| Crystal | System | Method | Remark | ε(+2/0) above the valence band of orthorhombic-phase Hf0.5Zr0.5O2 [eV] | ε(0/-2) above the valence band of orthorhombic-phase Hf0.5Zr0.5O2 [eV] |
|---|---|---|---|---|---|
| O vacancy with added 2 H near the interface of orthorhombic Hf0.5Zr0.5O2(100) on amorphous SiO2 | in orthorhombic Hf0.5Zr0.5O2, 0.3 Å from interface 1 | TASK | one site in one model; the same calculation in HSE06 missed its lab check | 3.51 | 4.38 |